DFT (r2SCAN) gives an O atom (bonded to 3 In; 4.00 Å from the defect) at an O vacancy holding one H (charge +1; as H on metal; the missing O was bonded to 2 In and 1 Ga; nearest metals Ga at 2.0 Å, In at 2.4 Å, In at 2.7 Å, In at 3.1 Å and In at 3.3 Å) in amorphous 10:1:1 indium-gallium-zinc oxide (remark: not checked against measurements; a learned potential made the glass; without the cell's charged background, about 0.2 eV higher per unit of positive charge; with the core hole its sign may differ) an O 1s XPS binding energy shift (initial-state approximation) referenced to the mean of all O sites in the defect-free film of -0.24 eV and an O 1s binding energy shift in the initial-state approximation, relative to the same atom without the defect of 0.16 eV. transition-state theory on optB88-vdW//r²SCAN+rVV10 gives the reaction [C4H9S]* + MoCl5 → Cl* + [C4H9S]MoCl4* at a full inhibitor layer of butanethiol (bound by BuSH → C4H9S* + ½ H2; 5.9 per nm²), less one molecule per cell, on clean Mo(110) (1.54 nm² cell, gas at 10 Pa) (remark: not checked against measurements; from a constrained structure, not a true saddle; other bonds change too; the adsorbed precursor is ionized, so this holds only at about one per cell; the separated products may be too high; the top may be a constrained point on the way into the layer; with estimated vibrations) a common logarithm of the net per-site reaction rate in s⁻¹ at 250 °C, competition from other reactions ignored of 4.1, a common logarithm of the net per-site reaction rate in s⁻¹ at 400 °C, competition from other reactions ignored of 4.1 and a common logarithm of the net per-site reaction rate in s⁻¹ at 550 °C, competition from other reactions ignored of 4.0. HSE06-D3(BJ)//r²SCAN+rVV10 predicts that the reaction Sc(OCH3)* + F* + Si(CH3)3(OCH3)(g) → Sc(OCH3)2* + SiF(CH3)3(g) at a top Sc atom (originally bonded to 5 F) on ScF3(100) (5-fold-coordinated site) (1.62 nm² cell) (remark: not checked against measurements) has an energy change on ligand uptake of 0.06 eV. HSE06 on r²SCAN geometries gives an O atom (bonded to 3 In; 3.49 Å from the defect) at an O vacancy (charge 0; the missing O was bonded to 2 In and 2 Ga; nearest metals Ga at 1.7 Å, In at 1.8 Å, In at 2.4 Å, Ga at 2.5 Å and In at 3.3 Å) in InGaZnO4 (amorphous, low density, 5.53 g/cm³) (remark: such values missed their lab check; a learned potential made the glass; the sign means little, as η is near 1) a ¹⁷O quadrupole coupling constant (C_Q) of 5.15 MHz. r²SCAN on HSE06 geometries predicts that a pair made of a F interstitial defect and a F interstitial defect in bixbyite indium oxide (Ia-3) (charge -1, spin 1/2, about C1 symmetry, nucleus: In with 1 F at 2.16 Å and 6 O at 2.16 to 2.26 Å, 2.16 Å from the atom with the most spin) has an e²Qq/h of ¹¹⁵In of -106 MHz and an integrated spin magnetization in the atom's Voronoi volume of -0.005 electrons. ωB97M-V//ωB97X-D3(BJ) gives gaseous C5HF6 (SMILES F[C]1C(F)=CC(F)(F)C1(F)F) (remark: not checked against measurements) an adiabatic ionization energy (AIE) of 8.83 eV. ωB97X-D3(BJ) predicts that gaseous CuBr2⁺ (triplet, cation of: copper dibromide) (remark: a ground state's spin is unsure) has a mode 1 harmonic frequency (4 modes sorted low to high) of 48 cm⁻¹, a mode 2 harmonic frequency (4 modes sorted low to high) of 50 cm⁻¹, a mode 3 harmonic frequency (4 modes sorted low to high) of 164 cm⁻¹ and a mode 4 harmonic frequency (4 modes sorted low to high) of 264 cm⁻¹. optB88-vdW//r²SCAN+rVV10 gives the reaction MoCp2H2 → MoC10H10* + H* + H* (in which further bonds part too; MoCp2H2 = bis(cyclopentadienyl)dihydridomolybdenum) on bare W(110) (1.13 nm² cell) (remark: not checked against measurements; other bonds change too; the path is probably at a poor site) a reaction energy from the separated reactants to the adsorbed products of -3.67 eV. LAK on r²SCAN geometries gives a Zn atom (neighbours O at 1.92, 1.93 and 2.03 Å; H at 1.61 Å; nearest metal Zn at 2.64 Å; 1.61 Å from the defect) at an O vacancy holding two H (charge +1; as two H on metals; the missing O was bonded to 2 In and 2 Zn; nearest metals Zn at 1.8 Å, Zn at 2.4 Å, In at 2.5 Å, In at 2.6 Å and Zn at 2.7 Å) in amorphous In-Zn oxide (In:Zn = 1:3) (remark: a learned potential made the glass; the structure isn't a minimum in HSE06; the isotropic part lacks core polarization; this form is never the stable one in HSE06) a ⁶⁷Zn isotropic hf coupling of 23.5 MHz, a smallest-magnitude principal component of the zinc-67 hyperfine interaction of 19.1 MHz, an intermediate-magnitude principal value of the ⁶⁷Zn hyperfine tensor of 21.4 MHz and a ⁶⁷Zn hyperfine tensor eigenvalue of greatest magnitude of 30.1 MHz. unimolecular rate theory on ωB97M(2)//PBE0-D3(BJ) gives gaseous TaCp(CO)4 (10 Pa in 100 Pa of N2) (remark: the same calculation in ωB97M-V missed its lab check on main-group rates; the fastest channel needs a change of spin, so may be far slower; a ground state's spin is unsure) a log10 of an upper bound on the total one-step unimolecular decomposition rate in s⁻¹ at 100 °C of -10.9, a log10 of an upper bound on the total one-step unimolecular decomposition rate in s⁻¹ at 200 °C of -4.6, a log10 of an upper bound on the total one-step unimolecular decomposition rate in s⁻¹ at 300 °C of -0.6, a log10 of an upper bound on the total one-step unimolecular decomposition rate in s⁻¹ at 400 °C of 2.2 and a temperature at which the upper bound on the total single-step unimolecular decomposition rate constant reaches 0.01 s⁻¹ of 260 °C. hybrid DFT (HSE06) gives wurtzite Al0.75Sc0.25N in which Mg replaces 2.08% of the cations and O replaces 2.08% of the anions (stress-free, one quasi-random Al35Sc12MgN47O cell) (remark: not checked against measurements) a lattice parameter a of 3.223 Å and a unit-cell parameter c of 5.004 Å. r²SCAN-D4//ωB97X-D3(BJ) predicts that electron-attachment-induced ligand dissociation of gaseous InBr3(py) into InBr3⁻ and py (py: pyridine) (remark: not checked against measurements) has a minimum energy thermochemically required for the reaction at 0 K of -1.21 eV. RPBE predicts that P substituting for Mo at the (211) twin boundary in C11b MoSi2 (one solute atom per 0.85 nm²) (remark: not checked against measurements; the solute relaxes over 1 Å off that site) has a segregation energy at the most stable site, relative to a substitutional site in bulk MoSi2 (negative = favorable segregation) of -2.21 eV. DFT (r2SCAN) predicts that an O vacancy near the interface of amorphous Al2O3 on the (001) surface of bixbyite In2O3 (2.5 Å into the bixbyite In2O3 from interface 2, total charge +1, reaction: H in the O vacancy → the vacancy + H on a nearby anion) (remark: one path at one site in one model; the products have a lower arrangement; only H's modes are counted; not checked against measurements) has a zero-point energy correction to the forward activation energy, with hydrogen of -0.045 eV, a zero-point energy contribution to the forward reaction barrier for deuterium of -0.032 eV, a ΔZPE of the reverse barrier with hydrogen of -0.194 eV, a zero-point vibrational energy correction to the reverse activation barrier, deuterium isotope of -0.137 eV, a ΔZPE of reaction for H of 0.149 eV and a zero-point energy correction to the reaction energy, with deuterium of 0.105 eV. DFT (r2SCAN) predicts that a Ga interstitial defect in zincblende silicon carbide (in the lowest form on its migration path) (remark: a rival form or path lies close; not checked against measurements) has a minimum eigenvalue of the elastic dipole tensor P(q = +3), electron chemical potential at the VBM (positive for a defect that expands the host) of 17.2 eV, an intermediate principal value of the elastic dipole tensor (positive = expansive) for charge state +3, Fermi level at the VBM of 18.0 eV and an elastic dipole tensor, max. principal value (q = +3, E_F at VBM, > 0 for expansion) of 19.2 eV. ωB97M(2)//ωB97M-V predicts that the gas-phase reaction MoHI3 → MoI2 + HI (remark: not checked against measurements; the products need a change of spin) has an enthalpy of activation at 298 K (one step) of 249.3 kJ/mol. r²SCAN ΔSCF predicts that the O atom (of those within 4 Å) whose 1s level changes most at an O vacancy holding one H (charge -1; with two electrons trapped on metals) in amorphous In-Ga-O with In:Ga = 1:1 (remark: not checked against measurements; a learned potential made the glass; some sites may ionize in a larger cell; most sites are probably less stable than at charge +1) has a dispersion (1 s.d.) of oxygen 1s core-level shifts among 10 sites of 0.27 eV. r²SCAN+rVV10 gives Ce-substituted Hf0.5Zr0.5O2 with the tetragonal P42/nmc structure and an Ce cation fraction of 6.25% (clamped to the polar phase's (111) plane at +3% biaxial strain, in its own lowest orientation, one quasi-random Hf15Zr15Ce2O64 cell) (remark: the tetragonal cell is distorted, and is tetragonal only on average) a calculated density of 8.016 g/cm³ and an effective infrared-active mode frequency of 277 cm⁻¹. rev-vdW-DF2 predicts that the reaction N2* → 2 N* on Si-terminated ZrSi2(021) (axes c < a < b) (remark: this method missed its lab check) has an E_TS − E_IS, with the adsorbed reactant as initial state of 0.97 eV and a saddle-point energy with respect to the gaseous reactant of 0.60 eV. optB88-vdW//rev-vdW-DF2 gives the reaction Ru(Me-amd)2* + H* → Ru(Me-amd)* + HMe-amd* on Ru(10-11) (HMe-amd: N,N'-dimethylacetamidine, Me-amd: N,N'-dimethylacetamidinate) (remark: the same calculation in rev-vdW-DF2 missed its lab check; the saddle is only one stage's, and another may be higher; DFT didn't follow the whole path) an activation barrier from reactants adsorbed at infinite separation of 2.25 eV. DFT (LDA) predicts that Y-doped polar orthorhombic Hf0.5Zr0.5O2 (Pca2₁) with Y on 6.25% of cation sites and charge-compensating vacancies on 1.56% of O sites ((111) film at +2% biaxial strain, one quasi-random Hf15Zr15Y2O63 cell) (remark: not checked against measurements) has a lattice parameter a of 5.242 Å, a b lattice parameter of 5.055 Å and a unit-cell parameter c of 5.076 Å. DFT (r2SCAN) gives an H atom (neighbours Ga at 1.69 Å (which has 4 O), Ga at 1.69 Å (3 O); nearest O at 2.52 and 2.60 Å) at an O vacancy holding one H (charge 0; as H on metal; the missing O was bonded to 3 Ga; nearest metals Ga at 1.7 Å, Ga at 2.0 Å, Ga at 2.2 Å, Ga at 3.0 Å and Ga at 3.4 Å) in amorphous Ga2O3 (remark: a learned potential made the glass; this form is never the stable one in HSE06) a local s spin magnetization inside the PAW sphere of 0.029 electrons. r²SCAN+rVV10 predicts that tetragonal (P42/nmc) Hf0.5Zr0.5O2 with Sr on 3.12% of the cation sites and compensating vacancies on 1.56% of the O sites (clamped to the polar phase's (111) plane at +3% biaxial strain, in its own lowest orientation, one quasi-random Zr16Hf15SrO63 cell) (remark: the tetragonal cell is distorted, and is tetragonal only on average) has an effective coordination number around Sr of 7.0, a mean bond length at Sr sites of 2.493 Å, an effective coordination number around Hf of 6.4, a mean bond length at Hf sites of 2.127 Å, an effective coordination number around Zr of 6.4 and a mean bond length at Zr sites of 2.143 Å. ωB97M-V//ωB97X-D3(BJ) gives the gas-phase ion-pair formation e⁻ + HNEtMe → C2H5⁻ + NHMe⁺ (rearranged) + e⁻ (parent molecule: ethylmethylamine) (remark: not checked against measurements) a minimum energy thermochemically required for the reaction at 0 K of 9.62 eV. ωB97X-D3(BJ) predicts that the reactant complex of the gas-phase reaction Si(CH3)3(NHSi(CH3)3) + C6H5OH → Si(CH3)3(OC6H5) + Si(CH3)3(NH2) (singlet; second reactant: a molecular model of a phenolic hydroxyl; surface modeled: an oxidised carbon mask, or a resist) has a H–N distance (bond formed in the reaction) of 1.91 Å and a H-N Mayer bond order (bond formed by the reaction) of 0.10. r²SCAN+rVV10 gives a C atom (bonded to 3 H and C; one of 2 alike) of intact adsorbed iPrOH on (-111)-oriented monoclinic HfO2 after surface hydroxylation (2.3 × 10¹⁴ terminal and 2.3 × 10¹⁴ bridging OH groups/cm²) (coverage 0.76 per nm²) an interatomic distance between bonded C and H atoms of 1.09 Å, a d_C-C of 1.52 Å and a height z (z = 0 at the top heavy atom of the adsorbate-free surface) of 2.5 Å. PBE0-D3(BJ)//ωB97X-D3(BJ) gives the gas-phase dissociative electron attachment e⁻ + Ru(Me-amd) → Ru⁻ + Me-amd (Me-amd: N,N'-dimethylacetamidinato) (remark: not checked against measurements; a ground state's spin is unsure; an atom's spin-orbit lowering may be too small) a minimum energy thermochemically required for the reaction at 0 K of 1.89 eV. PBEsol ΔSCF on r²SCAN+rVV10 geometries gives an F atom (in C2F3O2, which has no bond to the surface; bonded to C; one of 3 alike) of reacted CF3COOH (split into C2F3O2 (with no bond to the surface) and H (on N)) on β-Si3N4 (0001) with surface densities of 6.0 nm⁻² for NH2 and 6.0 nm⁻² for NH (coverage 0.67 per nm²) (remark: not checked against measurements; other products may be lower) a F 1s core-level shift with respect to C-bound F in gaseous CF3COOH of -2.52 eV. PBE0-D3(BJ)//ωB97X-D3(BJ) gives dissociative electron attachment to gas-phase BHBr2 yielding H⁻ and BBr2 (remark: not checked against measurements) a minimum energy thermochemically required for the reaction at 0 K of 3.64 eV. transition-state theory on r²SCAN+rVV10 gives a lone Al ad-atom on Au(111) (remark: this method missed its lab check on barriers; only a scale, as the barrier is under 3 kT) a k_hop per path along the easiest direction (T = 100 °C) of 2.6e+11 s⁻¹, a k_hop per path along the easiest direction (T = 250 °C) of 5.6e+11 s⁻¹ and a k_hop per path along the easiest direction (T = 400 °C) of 8.6e+11 s⁻¹. ωB97X-D3(BJ) predicts that the transition state for the gas-phase addition reaction MoOF4 + SiH4 → Mo(SiH3)(OH)F4 (singlet path) has a distance between the H and Si atoms of the bond being broken of 1.92 Å, a H-Si Mayer bond order (breaking bond) of 0.26, a forming Mo–Si bond length of 2.72 Å, a Mo–Si Mayer bond order (forming bond) of 0.73, a forming H–O bond length of 1.22 Å and a H–O Mayer bond order (forming bond) of 0.44. r²SCAN + T-matrix and Boltzmann transport gives a Si dopant on a P site in cubic gallium phosphide (charge -1, no free-carrier scattering, 1e20 defects/cm³) (remark: this method missed its lab check on dopants that give free carriers; the defect's scattering is probably a little low) a lattice thermal conductivity κ_L at 300 K including only the force-constant perturbation of the defect of 89.8 W/(m K).